Nd$_{2}$O$_{5}$S$_{2}$Ti$_{2}$ (I4/mmm) by HSE06 (remark: 4f levels left out) => computed VBM–CBM gap 2.03 eV
bismuth(I) chloride (C2/m) by r2SCAN+rVV10 => density ρ 6.51 g/cm3, decomposition energy ΔE$_{d}$ (compound minus competing phases) 33 meV atom⁻¹, cohesive energy 2.71 eV atom⁻¹